{"compound": "monoclinic HfO2", "space_group": "P21/c", "system": "interstitial W, net spin 0 μB at charge +6 and 1 μB at charge +5", "method": "HSE06 hybrid DFT", "remark": "an unsure charge correction; such values missed their lab check", "emission width at 0 K (electron capture at charge +6) [eV]": 0.51}
{"compound": "aluminium nitride", "system": "Al-site Tc, net spin 4 μB at charge 0 and 5 μB at charge -1, in a metastable form at charge 0", "method": "HISS", "remark": "such values missed their lab check", "emission width at 0 K (electron capture at charge 0) [eV]": 0.56, "emission width at 0 K (hole capture at charge -1) [eV]": 0.54}
{"compound": "monoclinic ZrO2", "space_group": "P21/c", "system": "As on O's site, on the O site with 3 Zr neighbours at a mean 2.09 Å, net spin 0 μB at charge +5 and 1 μB at charge +4, in a metastable form at charge +4", "method": "DD-r2SCAN", "remark": "it has rearranged away from the named sites; one charge is never the lowest (negative U); the host also self-traps holes; such values missed their lab check", "emission width at 0 K (hole capture at charge +4) [eV]": 0.53}
{"compound": "4H-carborundum", "system": "Si-site vanadium adjacent to Si-site As, on the hexagonal site of Si and the quasi-cubic site of Si, net spin 0 μB at charge +2 and 1 μB at charge +1", "method": "r2SCAN meta-GGA", "remark": "the pair isn't bound at some charges; such values missed their lab check", "emission width at 0 K (electron capture at charge +2) [eV]": 0.37}
{"compound": "elemental silicon", "system": "substitutional Te dopant adjacent to a substitutional Se dopant, net spin 0 μB at charge +2 and 1 μB at charge +1", "method": "HSE06 hybrid DFT", "remark": "such values missed their lab check", "emission width at 0 K (electron capture at charge +2) [eV]": 0.06, "emission width at 0 K (hole capture at charge +1) [eV]": 0.06}
{"compound": "cubic carbon", "space_group": "Fd-3m, no. 227", "system": "monovacancy adjacent to a substitutional O dopant, net spin 0 μB at charge +2 and 1 μB at charge +1", "method": "HISS", "remark": "may be a broken-symmetry spin state; such values missed their lab check", "emission width at 0 K (electron capture at charge +2) [eV]": 0.26}
{"compound": "hafnium zirconate", "space_group": "Pc, no. 7", "system": "interstitial H atom adjacent to Hf-site Sc, net spin 0 μB at charge 0 and 1 μB at charge -1", "method": "HSE06 hybrid DFT", "remark": "one charge is never the lowest (negative U); the host also self-traps holes; such values missed their lab check", "emission width at 0 K (hole capture at charge -1) [eV]": 0.62}
{"compound": "cubic scandium sesquioxide", "system": "O-site vacancy, net spin 0 μB at charge 0 and 1 μB at charge -1", "method": "DD-r2SCAN", "remark": "such values missed their lab check", "emission width at 0 K (hole capture at charge -1) [eV]": 0.54}
{"compound": "gallium mononitride", "system": "N-site P adjacent to Ga-site Ca, net spin 1 μB at charge +2 and 0 μB at charge +1, in a metastable form at charge +1", "method": "r2SCAN meta-GGA", "remark": "it has rearranged away from the named sites; one charge is never the lowest (negative U); such values missed their lab check", "emission width at 0 K (electron capture at charge +2) [eV]": 0.38}
{"compound": "β-Si3N4", "space_group": "P63/m", "system": "C on Si's site next to Hf on Si's site, net spin 1 μB at charge +1 and 0 μB at charge 0, in a metastable form at charge +1", "method": "HISS", "remark": "such values missed their lab check", "emission width at 0 K (electron capture at charge +1) [eV]": 0.55}
{"compound": "α-quartz silicon(IV) oxide", "system": "O-site F adjacent to O-site C, net spin 0 μB at charge +3 and 1 μB at charge +2", "method": "r2SCAN meta-GGA", "remark": "one charge is never the lowest (negative U); the pair isn't bound at some charges; an unsure charge correction; such values missed their lab check", "emission width at 0 K (electron capture at charge +3) [eV]": 0.75}
{"compound": "HfSiO4", "space_group": "I41/amd", "system": "vanadium (V, which isn't a vacancy) on Hf's site, net spin 0 μB at charge +1 and 1 μB at charge 0", "method": "r2SCAN meta-GGA", "remark": "such values missed their lab check", "emission width at 0 K (electron capture at charge +1) [eV]": 0.52}
{"compound": "monoclinic gallium sesquioxide", "system": "Ga-site vacancy adjacent to Ga-site Mg, on the Ga site with 4 O neighbours at a mean 1.84 Å and the Ga site with 6 O neighbours at a mean 2.00 Å, net spin 2 μB at charge -2 and 1 μB at charge -3, in a metastable form at charge -2", "method": "r2SCAN meta-GGA", "remark": "the pair isn't bound at some charges; an unsure charge correction; the host also self-traps holes; its two charges lie on unlike sites; such values missed their lab check", "emission width at 0 K (hole capture at charge -3) [eV]": 0.38}
{"compound": "zincblende zinc monosulfide", "space_group": "F-43m, no. 216", "system": "antisite S on the Zn sublattice, net spin 0 μB at charge 0 and 1 μB at charge -1", "method": "HISS", "remark": "a lower electronic state was found; such values missed their lab check", "emission width at 0 K (hole capture at charge -1) [eV]": 0.25}
{"compound": "gallium monoarsenide", "system": "interstitial Ru atom, net spin 1 μB at charge +1 and 2 μB at charge 0", "method": "HSE06 hybrid DFT", "remark": "such values missed their lab check", "emission width at 0 K (electron capture at charge +1) [eV]": 0.11, "emission width at 0 K (hole capture at charge 0) [eV]": 0.12}
{"compound": "alpha-aluminum(III) oxide", "system": "interstitial H atom adjacent to O-site C, net spin 1 μB at charge +2 and 0 μB at charge +1, in a metastable form at charge +2", "method": "r2SCAN meta-GGA", "remark": "one charge is never the lowest (negative U); such values missed their lab check", "emission width at 0 K (electron capture at charge +2) [eV]": 0.90}